Computed values

- CaMg₂N₂ (0001) with a Na₂Te (111) overlayer: r2SCAN+rVV10 with HSE06 band edges valence band offset E_v(Na₂Te) − E_v(CaMg₂N₂) -1.38 eV, conduction band offset E_c(Na₂Te) − E_c(CaMg₂N₂) -1.96 eV
- F-43m LuNiSb(110) on Imma MgB7(011): r2SCAN+rVV10 with HSE06 band edges valence band offset E_v(LuNiSb) − E_v(MgB₇) 0.92 eV, conduction band offset E_c(LuNiSb) − E_c(MgB₇) -0.89 eV
- I-42d CuBSe2(101) on R-3m CaCN2(01-12): r2SCAN+rVV10 with HSE06 band edges valence band offset E_v(CuBSe₂) − E_v(CaCN₂) 1.16 eV, conduction band offset E_c(CuBSe₂) − E_c(CaCN₂) -1.35 eV
- TeO₂ (110) with a RuIn₃ (100) overlayer: r2SCAN+rVV10 with HSE06 band edges valence band offset E_v(RuIn₃) − E_v(TeO₂) 0.93 eV, conduction band offset E_c(RuIn₃) − E_c(TeO₂) -2.64 eV